harmonic transition-state theory on RPBE//rev-vdW-DF2 gives the reaction SiCH3* → CH3* + Si* on Si-terminated CoSi2(111) precovered with 16.1 Si per nm² (periodic surface cell of 1.12 square nanometres) a log10 of the forward rate constant in s⁻¹ at 200 °C of -7.9, a log10 of the forward rate constant in s⁻¹ at 300 °C of -4.2, a log10 of the forward rate constant in s⁻¹ at 400 °C of -1.6 and a log10 k_b (s⁻¹ per site, unit coverages) at 300 °C of -5.7.
harmonic transition-state theory on RPBE//rev-vdW-DF2 gives WO2I2(ads) → WOI2(ads) + O(ads) on Si-terminated tetragonal WSi2(112) (remark: the surface itself rearranges; an earlier saddle may be higher; no saddle was found on the path) a log10 of the forward rate constant in s⁻¹ at 200 °C of 6.4, a log10 of the forward rate constant in s⁻¹ at 300 °C of 7.7, a log10 of the forward rate constant in s⁻¹ at 400 °C of 8.6, a log10 k_b (s⁻¹ per site, unit coverages) at 300 °C of 7.1 and a reactive sticking coefficient at 300 °C (log10) of 0.0.
harmonic transition-state theory on r2SCAN+rVV10//rev-vdW-DF2 gives the reaction SiClOC(CH3)(CHC(CH3)(O))* → acac* + SiCl* on Sc/Si-terminated ScSi(010) (axes c < a < b) (acac: acetylacetonate) (remark: the same calculation in rev-vdW-DF2 missed its lab check on barriers; the program warned about an electronic state; the path may rise further; only an estimate, as no saddle converged; further bonds break past the saddle) a log10 of the forward rate constant in s⁻¹ at 200 °C of 12.4, a log10 of the forward rate constant in s⁻¹ at 300 °C of 12.4 and a log10 of the forward rate constant in s⁻¹ at 400 °C of 12.4.
harmonic transition-state theory on optB88-vdW//rev-vdW-DF2 gives the surface reaction Al(CH3CH(CH2)CH3)2(ads) + ScI3(ads) → Al(CH3CH(CH2)CH3)2I(ads) + ScI2(ads) on Al/Sc-terminated Al3Sc(111) (remark: the same calculation in rev-vdW-DF2 missed its lab check on barriers; close to its periodic image, so may depend on the cell's size) a log10 of the forward rate constant in s⁻¹ at 200 °C, per site at unit coverages of -2.3, a log10 of the forward rate constant in s⁻¹ at 300 °C, per site at unit coverages of 0.3 and a log10 of the forward rate constant in s⁻¹ at 400 °C, per site at unit coverages of 2.2.
harmonic transition-state theory on optB88-vdW//rev-vdW-DF2 predicts that the reaction cyclo[CH2CH2CH2CH2CH2CH]* → cyclo[CH2CH2CH2CH2CHCH]* + H* on Si-terminated C49-TiSi2(021) (axes a < c < b) (remark: the same calculation in rev-vdW-DF2 missed its lab check on barriers) has a log10 of the forward rate constant in s⁻¹ at 200 °C of -0.1, a log10 of the forward rate constant in s⁻¹ at 300 °C of 2.2, a log10 of the forward rate constant in s⁻¹ at 400 °C of 3.9 and a log10 k_b (s⁻¹ per site, unit coverages) at 300 °C of 4.0.
harmonic transition-state theory on optB88-vdW//rev-vdW-DF2 gives the reaction SiCl4* → SiCl3* + Cl* on Co/Si-terminated CoSi(100) (remark: the same calculation in rev-vdW-DF2 missed its lab check on barriers) a log10 of the forward rate constant in s⁻¹ at 200 °C of 6.7, a log10 of the forward rate constant in s⁻¹ at 300 °C of 7.7, a log10 of the forward rate constant in s⁻¹ at 400 °C of 8.5, a log10 k_b (s⁻¹ per site, unit coverages) at 300 °C of -2.7 and a reactive sticking coefficient at 300 °C (log10) of -2.4.
harmonic transition-state theory on rev-vdW-DF2 gives the reaction RhO(Cp)* → RhO* + (Cp)* on Rh(211) (remark: this method missed its lab check on barriers; a bond is so stretched that an adsorbate may be little more than its pieces; the saddle has no imaginary mode on a rigid slab) a log10 of the forward rate constant in s⁻¹ at 200 °C of 10.0, a log10 of the forward rate constant in s⁻¹ at 300 °C of 10.5 and a log10 of the forward rate constant in s⁻¹ at 400 °C of 10.9.
harmonic transition-state theory on rev-vdW-DF2 predicts that NH3* + O* → NH2* + OH* over the Ni-terminated δ-Ni2Si (100) surface (cell axes b < a < c) (remark: this method missed its lab check on barriers) has a log10 of the forward rate constant in s⁻¹ at 200 °C, per site at unit coverages of 5.7, a log10 of the forward rate constant in s⁻¹ at 300 °C, per site at unit coverages of 6.7, a log10 of the forward rate constant in s⁻¹ at 400 °C, per site at unit coverages of 7.4 and a log10 k_b (s⁻¹ per site, unit coverages) at 300 °C of 8.0.
harmonic transition-state theory on optB88-vdW//rev-vdW-DF2 gives the transfer of one H atom from adsorbed cyclo[CH2CHCHCHCHCH] to the Mo(111) surface to leave adsorbed C6H6 (remark: the same calculation in rev-vdW-DF2 missed its lab check on barriers) a log10 of the forward rate constant in s⁻¹ at 200 °C of 10.9, a log10 of the forward rate constant in s⁻¹ at 300 °C of 11.3, a log10 of the forward rate constant in s⁻¹ at 400 °C of 11.6 and a log10 k_b (s⁻¹ per site, unit coverages) at 300 °C of 5.0.
harmonic transition-state theory on rev-vdW-DF2 gives the reaction Ti(NH)I3* → TiNI3* + H* on N/Ti-terminated TiN(100) (remark: this method missed its lab check on barriers) a log10 of the forward rate constant in s⁻¹ at 200 °C of -2.6, a log10 of the forward rate constant in s⁻¹ at 300 °C of 0.1, a log10 of the forward rate constant in s⁻¹ at 400 °C of 1.9 and a log10 k_b (s⁻¹ per site, unit coverages) at 300 °C of 8.0.
harmonic transition-state theory on r2SCAN+rVV10//rev-vdW-DF2 gives the c-C5* → CCCCC* step on the Ir (211) facet (ring-C5: a ring of bare carbon atoms) (remark: the same calculation in rev-vdW-DF2 missed its lab check on barriers) a log10 of the forward rate constant in s⁻¹ at 200 °C of 7.0, a log10 of the forward rate constant in s⁻¹ at 300 °C of 8.1, a log10 of the forward rate constant in s⁻¹ at 400 °C of 8.9 and a log10(k_−1/s⁻¹), reverse step, T = 300 °C of -6.1.
harmonic transition-state theory on optB88-vdW//rev-vdW-DF2 predicts that the reaction Ru(cymene)(chd)* → Ru(cyclo[CH2CHCHCHCHCH])(cymene)* + H* on Ru(10-15) (chd: 1,3-cyclohexadiene, cymene: p-cymene) (remark: the same calculation in rev-vdW-DF2 missed its lab check on barriers) has a log10 of the forward rate constant in s⁻¹ at 200 °C of 12.3, a log10 of the forward rate constant in s⁻¹ at 300 °C of 12.4, a log10 of the forward rate constant in s⁻¹ at 400 °C of 12.4, a log10 k_b (s⁻¹ per site, unit coverages) at 300 °C of 6.7 and a reactive sticking coefficient at 300 °C (log10) of 0.0.